compound & space group & case & functional & heat of formation [eV atom⁻¹] & experimental value \\
\hline
Na1 O12 Ta1 W3 & #15 & - & DFT-HSE06 & -2.30 & - \\
Po1 Te5 Y4 & #43 & - & r2SCAN+rVV10 & -1.63 & - \\
Hf5Ta2SnC6Sb & R3m & - & DFT-r2SCAN & -0.83 & - \\
ε-indium sulphide & - & - & r2SCAN+rVV10 & -0.77 & In2S3 (I41/amd): formation enthalpy = -85 kcal/mol (298 K) \\
WO$_2$ (tungsten(IV) oxide) & #60 & - & DFT-r2SCAN & -2.05 & WO2 (P21/c): formation enthalpy = -589.5 kJ/mol (298.15 K) \\
KCu & Fm-3m & no spin & DFT-r2SCAN & 0.65 & - \\
Bi2 Ni1 Pb1 & #62 & - & DFT-PBEsol & -0.08 & - \\
Ag1 Ca2 N1 & #63 & - & DFT-PBEsol & -0.66 & - \\
Ga2 Ta7 & #139 & - & DFT-r2SCAN & -0.02 & - \\
C2 Pt2 Re2 W1 & #194 & - & DFT-r2SCAN & -0.06 & - \\
Ag14 Ga6 In7 O28 Tl1 & #147 & - & r2SCANh & -1.23 & - \\
NaInSi$_2$O$_6$ clinopyroxene & - & - & DFT-HSE06 & -2.49 & - \\
Al1 Cd1 Li1 P2 & #24 & - & DFT-r2SCAN & -0.60 & - \\
Ag1 H2 P1 & #97 & - & DFT-r2SCAN & 0.03 & - \\
Bi1 Cs1 S1 Te1 & #14 & - & r2SCAN+rVV10 & -0.80 & - \\
double perovskite La$_2$MgSnO$_6$ & - & - & r2SCAN+rVV10 & -3.15 & - \\
Al2 Be1 C2 & #194 & - & DFT-r2SCAN & -0.11 & - \\
CsRbSn2I6 & Pmc21 & - & DFT-r2SCAN & -1.04 & - \\
As2 Mg1 Zn1 & #19 & - & DFT-r2SCAN & -0.38 & - \\
TaW3B4 & Pm & - & DFT-r2SCAN & -0.49 & - \\
Ba2 Br2 Cs1 H5 Na2 & #139 & - & DFT-r2SCAN & -0.98 & - \\
Ca2 In1 Te4 Th1 & #139 & - & r2SCAN+rVV10 & -1.33 & - \\
C5 Na2 Zr6 & #164 & - & r2SCAN+rVV10 & -0.74 & - \\
Cr1 Ge6 In14 S28 & #2 & - & r2SCANh & -0.60 & - \\
Cd3 Hg1 & #164 & - & r2SCAN+rVV10 & 0.02 & Cd3 Hg1 (phase not stated): formation enthalpy = -6.52 kJ/mol \\
Th3P4-type Th$_3$As$_4$ & - & - & r2SCAN+rVV10 & -1.57 & - \\
Fe2 Mo1 O12 W2 & #2 & - & r2SCAN+U & -1.96 & - \\
Pb2 Ta6 W5 & #139 & - & DFT-r2SCAN & 0.03 & - \\
TiTe2 & P-3c1 & - & r2SCAN+rVV10 & -0.81 & TiTe2 (P-3m1): formation enthalpy = -50.9 kcal/mol \\
Zr2Ta3Hg2C4 & P-3m1 & - & DFT-r2SCAN & -0.65 & - \\
Lu1 Pd1 Sc1 & #98 & - & DFT-r2SCAN & -0.66 & - \\
Mo1 Sn3 Ti5 & #193 & - & DFT-r2SCAN & -0.31 & - \\